{"compound": "1T-tin disulfide", "system": "hydrogen interstitial (H_i), growth conditions most conducive to defect formation", "method": "r2SCAN+rVV10 with HSE06 band edges", "remark": "further charges may be stable", "E_form (EF at midgap) [eV]": 0.70}
{"compound": "GaSe (gallium selenide)", "space_group": "P-6m2, no. 187", "system": "substitutional phosphorus on the selenium site (P_Se), Wyckoff position 2i (2/3, 1/3, 0.15), at the chemical potential limit that most favours the defect", "method": "r2SCAN+rVV10 with HSE06 band edges", "E_form (EF at midgap) [eV]": 0.58}
{"compound": "zinc blende indium arsenide", "system": "substitutional germanium on the arsenic site (Ge_As), growth conditions most conducive to defect formation", "method": "r2SCAN+rVV10 with HSE06 band edges", "E_form (EF at midgap) [eV]": 0.81}
{"compound": "SrLa2O4", "space_group": "Fd-3m, no. 227", "system": "oxygen vacancy (V_O), growth conditions most conducive to defect formation", "method": "r2SCAN with HSE06 band edges", "remark": "further charges may be stable", "E_form (EF at midgap) [eV]": -1.20}
{"compound": "cubic calcium fluoride", "system": "lithium interstitial (Li_i), growth conditions most conducive to defect formation", "method": "r2SCAN with HSE06 band edges", "E_form (EF at midgap) [eV]": -1.28}
{"compound": "15R-silicon carbide", "space_group": "R3m, no. 160", "system": "substitutional aluminum on the silicon site (Al_Si), Wyckoff 3a (0, 0, 0.53), at the chemical potential limit that most favors the defect", "method": "r2SCAN with HSE06 band edges", "remark": "further charges may be stable", "E_form (EF at midgap) [eV]": 0.73}
{"compound": "PrHo3S6", "space_group": "P21/m, no. 11", "system": "holmium vacancy (V_Ho), 2e site, x = 0.44, y = 0.25, z = 0.33, in the growth limit that most favours the defect", "method": "r2SCAN with HSE06 band edges", "remark": "further charges may be stable", "E_form (EF at midgap) [eV]": 2.28}
{"compound": "InGa3N4", "space_group": "P-43m", "system": "Mg on Ga's site, in equilibrium with the phases into which the crystal would decompose", "method": "r2SCAN with HSE06 band edges", "E_form (EF at midgap) [eV]": 0.87}
{"compound": "Na2BeSiO4", "space_group": "P21/c, no. 14", "system": "hydrogen interstitial (H_i), growth conditions most conducive to defect formation", "method": "r2SCAN with HSE06 band edges", "E_form (EF at midgap) [eV]": 1.48}
{"compound": "SrCaNF", "space_group": "R3m, no. 160", "system": "calcium vacancy (V_Ca), growth conditions most conducive to defect formation", "method": "r2SCAN with HSE06 band edges", "E_form (EF at midgap) [eV]": 3.10}
{"compound": "Y3Ga5O12 (yttrium gallium garnet)", "space_group": "Ia-3d, no. 230", "system": "yttrium vacancy (V_Y), growth conditions most conducive to defect formation", "method": "r2SCAN with HSE06 band edges", "remark": "further charges may be stable", "E_form (EF at midgap) [eV]": 3.78}
{"compound": "CsNaTe", "space_group": "P4/nmm, no. 129", "system": "tellurium vacancy (V_Te), growth conditions most conducive to defect formation", "method": "r2SCAN+rVV10 with HSE06 band edges", "remark": "further charges may be stable", "E_form (EF at midgap) [eV]": -0.06}
{"compound": "Ba2In2O5 (barium indate)", "space_group": "Ima2, no. 46", "system": "indium on the barium site (In_Ba), growth conditions most conducive to defect formation", "method": "r2SCAN with HSE06 band edges", "E_form (EF at midgap) [eV]": 0.68}
{"compound": "Cu3AsS4", "space_group": "Pmn21, no. 31", "system": "substitutional silicon on the arsenic site (Si_As), growth conditions most conducive to defect formation", "method": "r2SCAN with HSE06 band edges", "remark": "further charges may be stable", "E_form (EF at midgap) [eV]": -0.18}
{"compound": "YZnPO", "space_group": "R-3m, no. 166", "system": "zinc vacancy (V_Zn), growth conditions most conducive to defect formation", "method": "r2SCAN with HSE06 band edges", "E_form (EF at midgap) [eV]": 0.21}
{"compound": "Na4CdU3N8", "space_group": "R-3m, no. 166", "system": "hydrogen interstitial (H_i), growth conditions most conducive to defect formation", "method": "r2SCAN with HSE06 band edges", "E_form (EF at midgap) [eV]": 0.59}
{"compound": "Mg4P6N12S", "space_group": "I-43m, no. 217", "system": "sulfur self-interstitial (S_i), growth conditions most conducive to defect formation", "method": "r2SCAN with HSE06 band edges", "E_form (EF at midgap) [eV]": 2.38}
{"compound": "2H-copper aluminum oxide", "space_group": "P63/mmc, no. 194", "system": "substitutional magnesium on the aluminum site (Mg_Al), growth conditions most conducive to defect formation", "method": "r2SCAN with HSE06 band edges", "remark": "further charges may be stable", "E_form (EF at midgap) [eV]": -0.43}
{"compound": "Cu2InGaTe2Se2", "space_group": "C2, no. 5", "system": "substitutional fluorine on the selenium site (F_Se), growth conditions most conducive to defect formation", "method": "r2SCAN+rVV10 with HSE06 band edges", "E_form (EF at midgap) [eV]": 1.62}
{"compound": "Lu6WO12", "space_group": "R-3", "system": "O vacancy, site 18f at 0.03 0.22 0.4, in the growth that favours it most", "method": "r2SCAN with HSE06 band edges", "remark": "further charges may be stable", "E_form (EF at midgap) [eV]": 0.02}
{"compound": "Y3ScO6", "space_group": "R-3", "system": "N on O's site, site 18f at 0.03 0.21 0.4, in the growth that favours it most", "method": "r2SCAN with HSE06 band edges", "E_form (EF at midgap) [eV]": 1.64}
{"compound": "BaSe2 (barium diselenide)", "space_group": "C2/c, no. 15", "system": "substitutional arsenic on the selenium site (As_Se), growth conditions most conducive to defect formation", "method": "r2SCAN+rVV10 with HSE06 band edges", "E_form (EF at midgap) [eV]": 1.64}
{"compound": "Zn2SnSe4", "space_group": "I-4, no. 82", "system": "substitutional aluminum on the zinc site (Al_Zn), 2c site at fractional coordinates (0, 0.5, 0.25), growth optimized for forming this defect", "method": "r2SCAN+rVV10 with HSE06 band edges", "E_form (EF at midgap) [eV]": 0.08}
{"compound": "wolframite InTaO4", "space_group": "P2/c", "system": "N on O's site, site 4g at 0.29 0.4 0.06, in the growth that favours it most", "method": "r2SCAN with HSE06 band edges", "E_form (EF at midgap) [eV]": 2.22}
{"compound": "Ba2ZnTeO6", "space_group": "R-3m, no. 166", "system": "barium vacancy (V_Ba), 6c site at fractional coordinates (0, 0, 0.28), growth optimized for forming this defect", "method": "r2SCAN with HSE06 band edges", "remark": "The perfect crystal gains by a distortion that a defect or a carrier set off in another calculation, so it is probably unstable at 0 K, and these numbers are for the undistorted form", "E_form (EF at midgap) [eV]": 1.63}
{"compound": "InAl2Sb3", "space_group": "Cc", "system": "In on Al's site, site 4a at 0.0 0.25 0.5, in the growth that favours it most", "method": "r2SCAN+rVV10 with HSE06 band edges", "E_form (EF at midgap) [eV]": 0.02}
{"compound": "PrErH2Cl4", "space_group": "P-6m2, no. 187", "system": "praseodymium on the erbium site (Pr_Er), at the chemical potentials of the host's decomposition phases", "method": "r2SCAN+rVV10 with HSE06 band edges", "remark": "Its formation energy is below zero at every Fermi level, so either the crystal takes up this defect in bulk, or a competing phase that would limit it isn't listed", "E_form (EF at midgap) [eV]": -0.19}
{"compound": "Ag2W2O7 (silver ditungstate)", "space_group": "P-1, no. 2", "system": "substitutional carbon on the oxygen site (C_O), Wyckoff position 2i (0.3, 0.9, 0.8), chemical potentials set by the decomposition products", "method": "r2SCAN with HSE06 band edges", "remark": "further charges may be stable", "E_form (EF at midgap) [eV]": 9.18}
{"compound": "diamond cubic silicon", "space_group": "Fd-3m, no. 227", "system": "tungsten interstitial (W_i), growth conditions most conducive to defect formation", "method": "r2SCAN with HSE06 band edges", "E_form (EF at midgap) [eV]": 4.25}
{"compound": "InAl4Sb5", "space_group": "Imm2", "system": "Mg on In's site, in the growth that favours it most", "method": "r2SCAN+rVV10 with HSE06 band edges", "E_form (EF at midgap) [eV]": 0.03}
{"compound": "Bi2CuSbO6", "space_group": "P21/c, no. 14", "system": "hydrogen interstitial (H_i), growth conditions most conducive to defect formation", "method": "r2SCAN with HSE06 band edges", "E_form (EF at midgap) [eV]": 0.77}
{"compound": "PbTi3O7", "space_group": "P21/m, no. 11", "system": "lead on the titanium site (Pb_Ti), 2e site, x = 0.55, y = 0.25, z = 0.9, in the growth limit that most favours the defect", "method": "r2SCAN with HSE06 band edges", "remark": "further charges may be stable", "E_form (EF at midgap) [eV]": 1.79}